Calculated properties

| Compound | Case | Theory | Remark | Result |
|---|---|---|---|---|
| ZrCr2 on ZnTe(001) | - | r²SCAN | - | interface energy 0.37 J/m² |
| ZrC(100)/ZrS₃ monolayer contact | - | r2SCAN+rVV10 with HSE06 band edges | this method failed a lab check: a barrier's change between two contacts, against spectra | electron barrier 0.028 eV; hole barrier 1.996 eV |
| Fd3̄m La₂Zr₂O₇(110)/P2₁/c As₂Se₃(010) stack | - | r2SCAN+rVV10 | - | work of separation 0.32 J/m²; shortest distance across 2.64 Å; interface dipole -0.15 eV |
| F-43m ErAuSn(110) on F-43m CdTe(110) | - | r2SCAN+rVV10 with HSE06 band edges | 4f levels left out | valence offset (film less substrate) 1.51 eV; conduction offset (film less substrate) 0.25 eV |
| 2D heterostructure MoTe₂/ZrS₃ | - | r2SCAN+rVV10 with HSE06 band edges | - | electron barrier from the lower sheet into the upper 0.856 eV |
| Pt in place of Co at the interface of CoSi2(001) on Si0.5Ge0.5(001) | 1.62×10¹⁴ per cm² | HSE | an idealized interface; the same calculation in r2SCAN failed its lab check | electron barrier 0.44 eV; hole barrier 0.49 eV |
| α-Ga₂O₃(0001) covered by YSb | - | r2SCAN with HSE06 band edges | this method failed its lab check | electron barrier 0.76 eV; hole barrier 3.86 eV |
| Fm3̄m CaF₂(111)/P6₃/mmc Co(0001) stack | - | r2SCAN+rVV10 | this method missed its lab check | static permittivity of the film's bulk crystal along the normal 7.05; electronic permittivity of the film's bulk crystal along the normal 2.20 |
| Si(001) covered by LaPt₅ | - | r2SCAN with HSE06 band edges | this method failed its lab check | electron barrier 0.65 eV; hole barrier 0.47 eV |
| P6₃/mmc WSe₂(0001)/P6₃mc CdS(0001)A stack | - | r2SCAN+rVV10 | - | work of separation 0.22 J/m²; shortest distance across 3.19 Å; interface dipole 0.03 eV |
| I4̄2d ZnSnAs₂(100)/F4̄3m CdSe(100) stack, coincidence cell 3 | - | r2SCAN+rVV10 | - | shortest distance across 2.50 Å |
| Fm3̄m Al(110)/Pnma MoO₃(100) stack | - | r2SCAN+rVV10 | this method failed a lab check: work of separation | work of separation 2.06 J/m² |
| a-HfO₂/largely disordered AuTl interface, interfacial oxygen 7 nm⁻² | - | r²SCAN | a learned potential made the glass; this method failed its lab check | effective work function 5.881 eV |
| I4̄2d AgGaS₂(103)/I4̄2d AgInS₂(103) stack | - | r2SCAN+rVV10 | - | work of separation 1.47 J/m²; shortest distance across 2.28 Å; interface dipole -0.38 eV |
| I4̄2d AgInS₂(101)/P6₃/mmc InGaO₃(0001) stack | - | r2SCAN+rVV10 | - | work of separation 0.96 J/m²; shortest distance across 2.02 Å; interface dipole 0.80 eV |
| a-HfO₂/crystalline TiZrC₂ interface | - | r²SCAN | a learned potential made the glass; this method failed its lab check | effective work function 4.629 eV |